compound & symmetry & case & functional & remark & result \\
\hline
ordered Hf$_{0.5}$Zr$_{0.5}$O$_{2}$ & Cmmm, No. 65 & Co$_\text{i}$ & r²SCAN with HSE06 band edges & a lower state may be missing & ZPL energy for hole capture by the +1 charge state 2.86 eV; reorganization energy for hole capture by the q = +1 defect 1.01 eV; mean phonon energy of the q → q + 1 hole-capture transition with q = +1 60 meV; lower-bound Huang-Rhys factor for capture of a hole by the defect with charge +1 16.7; classical hole capture barrier from the configuration coordinate diagram (initial charge +1) 0.85 eV; full width at half maximum of the emission band at 300 K for hole capture at charge +1 0.64 eV \\
Q³ α-cristobalite SiO$_{2}$(101) surface (4.9 SiOH nm⁻²) & - & band of the Mo-O stretch of O bonded to Mo and Si (mixed with the Si-O stretch of O bonded to Mo and Si; one mode per cell) at the reacting site after the step O-MoCl4* + SiH4 → O-MoHCl3* + SiH3Cl (earlier: MoCl5 binds at O-H and loses Cl as HCl), 1.6 nm² surface cell & DFT (PBEsol) & the product may have lower forms & d$_{avg}$ of the bonds involved in the stretching mode 1.787 Å \\